When neutral antisite Mn on the Hf sublattice (Mn(Hf)) (14-fold site) in Hf6MnAs2 [P31m, No. 157] (27-atom cell) is calculated with PBEsol, the mean density of states in a window of roughly ±0.4 eV centred on EF is 0.813 states/eV per atom, the near-EF spin polarization is 0.39 %, the total magnetic moment per cell is 1.239 μB and the largest on-site spin moment is 1.703 μB.
We ran HSE06 on Co5Pd3 [I4/mmm, No. 139] and found that its mean density of states in a window of roughly ±0.4 eV centred on EF is 0.376 states/eV per atom, its near-EF spin polarization is -47.13 % and its largest on-site spin moment is 2.248 μB.
We ran HSE06 on a neutral interstitial C atom (C(i)) in Mg3Ni2Ga [Fd-3m, No. 227] (24-atom cell) and found that its mean density of states in a window of roughly ±0.4 eV centred on EF is 0.308 states/eV per atom.
We ran HSE06 on YNiP [P6_3/mmc, No. 194] and found that its mean density of states in a window of roughly ±0.4 eV centred on EF is 0.289 states/eV per atom.
When ZrNi2Ge3 [I4/mmm, No. 139] is calculated with vdW-DF3-opt2, the mean density of states in a window of roughly ±0.4 eV centred on EF is 0.415 states/eV per atom.
When Hf2TiPd2Ni2Sb4 [P1] is calculated with r2SCAN+rVV10, the mean density of states in a window of roughly ±0.4 eV centred on EF is 0.356 states/eV per atom.
We ran BEEF-vdW on P-site C (C(P)) (9-fold site) in MgCo6P4 [P-6m2, No. 187] (1 in 12) and found that its mean density of states in a window of roughly ±0.4 eV centred on EF is 0.614 states/eV per atom.
When Pt2SnSb3 [Pm, No. 6] is calculated with r2SCAN+rVV10+SOC, the mean density of states in a window of roughly ±0.4 eV centred on EF is 0.237 states/eV per atom.
When a neutral Ti-on-Si antisite (site 1 of 2) in Ti2Nb8Ge3Si3 [P1] (32-atom cell) is calculated with PBEsol, the mean density of states in a window of roughly ±0.4 eV centred on EF is 0.695 states/eV per atom.
We ran HSE06 on Zr8C4O3 [C2/m, No. 12] and found that its mean density of states in a window of roughly ±0.4 eV centred on EF is 0.281 states/eV per atom.
When NbCrPt14 [P-1, No. 2] is calculated with r²SCAN, the mean density of states in a window of roughly ±0.4 eV centred on EF is 0.987 states/eV per atom, the near-EF spin polarization is 16.46 % and the largest on-site spin moment is 3.055 μB.
In experiments on MnPd3 (tetragonal, I4/mmm), the ordered moment is 4.1 μB (for Mn, 77 K). We ran r²SCAN on L12 MnPd3 [Pm-3m] and found that its mean density of states in a window of roughly ±0.4 eV centred on EF is 0.720 states/eV per atom, its near-EF spin polarization is -25.68 % and its largest on-site spin moment is 4.273 μB.
When Au-site Ni (Ni(Au)) (6-fold site) in YAu5 [F-43m, No. 216] (5% Ni) is calculated with r2SCAN+SOC, the mean density of states in a window of roughly ±0.4 eV centred on EF is 0.471 states/eV per atom.
We ran BEEF-vdW on a neutral In vacancy defect (Vac(In)) (site 2 of 2) in Ag15In4Sn [P4/mmm, No. 123] (40-atom cell) and found that its mean density of states in a window of roughly ±0.4 eV centred on EF is 0.307 states/eV per atom.
When Cr2B [I4/mcm, No. 140] is calculated with r²SCAN, the mean density of states in a window of roughly ±0.4 eV centred on EF is 0.747 states/eV per atom.
When Zr substituting for Sc (12-fold site) in Y2Sc2O [P4/mmm] (1 in 12) is calculated with r²SCAN, the mean density of states in a window of roughly ±0.4 eV centred on EF is 1.050 states/eV per atom.
We ran r2SCAN+SOC on Rh-site Ir (Ir(Rh)) in HfRhNi4 [F-43m, No. 216] (1 in 4) and found that its mean density of states in a window of roughly ±0.4 eV centred on EF is 1.216 states/eV per atom.
We ran optPBE-vdW on a neutral Zn vacancy defect (Vac(Zn)) in Pt9Zn2In [P4/mmm, No. 123] (24-atom cell) and found that its mean density of states in a window of roughly ±0.4 eV centred on EF is 0.806 states/eV per atom.
When ZrTaSn2Se8 [P2/m, No. 10] is calculated with HSE12, the mean density of states in a window of roughly ±0.4 eV centred on EF is 0.156 states/eV per atom.
When Pd3Cu2Au3 [Amm2, No. 38] is calculated with OFR2, the mean density of states in a window of roughly ±0.4 eV centred on EF is 0.545 states/eV per atom.
We ran r2SCAN-L on ZrTi2PtSi4 [Pm, No. 6] and found that its mean density of states in a window of roughly ±0.4 eV centred on EF is 0.572 states/eV per atom.
We ran PBEsol on a neutral interstitial C atom (C(i)) in Pt2Ag3 [P2/m, No. 10] (40-atom cell) and found that its mean density of states in a window of roughly ±0.4 eV centred on EF is 0.432 states/eV per atom.
When Sr-site Y (Y(Sr)) in SrCa2Cu2 [P4/mbm, No. 127] (1 in 6) is calculated with r2SCAN+SOC, the mean density of states in a window of roughly ±0.4 eV centred on EF is 0.675 states/eV per atom.
When a neutral B vacancy defect (Vac(B)) (site 1 of 2) in InB4Sb5 [Cm, No. 8] (30-atom cell) is calculated with LDA, the mean density of states in a window of roughly ±0.4 eV centred on EF is 0.163 states/eV per atom.
When TiV5Co5Ir [Cm] is calculated with PBEsol, the mean density of states in a window of roughly ±0.4 eV centred on EF is 1.150 states/eV per atom, the near-EF spin polarization is 32.45 %, the largest on-site spin moment is 1.298 μB and the ΔH_mix relative to Ti6Co5Ir (Immm) and V6Co5Ir (Immm) is 5.926 meV/atom.
We ran rVV10 on a neutral S-on-Se antisite in Ta2ReS5Se [Cm] (36-atom cell) and found that its mean density of states in a window of roughly ±0.4 eV centred on EF is 0.429 states/eV per atom.
When a neutral O vacancy (next to 4 La) in La6ZrO12 [R-3] (38-atom cell) is calculated with r²SCAN, the mean density of states in a window of roughly ±0.4 eV centred on EF is 0.883 states/eV per atom.
When a neutral Hf vacancy (15-fold site) in Hf5IrNi2 [Fmmm] (32-atom cell) is calculated with r2SCAN+rVV10, the mean density of states in a window of roughly ±0.4 eV centred on EF is 0.913 states/eV per atom.
We ran HSE06 on a neutral Ga vacancy defect (Vac(Ga)) in La8AgGa2 [P-1, No. 2] (33-atom cell) and found that its mean density of states in a window of roughly ±0.4 eV centred on EF is 0.881 states/eV per atom.
We ran vdW-DF2 on Bi substituting for Si (site 3 of 3) in Nb5Si3 [Fmmm] (1 in 12) and found that its mean density of states in a window of roughly ±0.4 eV centred on EF is 0.522 states/eV per atom.
We ran HSE06 on a neutral native Pd interstitial (Pd(i)) in YPd2Si [P6_3/mmc, No. 194] (32-atom cell) and found that its mean density of states in a window of roughly ±0.4 eV centred on EF is 0.394 states/eV per atom.
We ran HSE06 on Au5Ag6In3 [P3m1, No. 156] and found that its mean density of states in a window of roughly ±0.4 eV centred on EF is 0.230 states/eV per atom.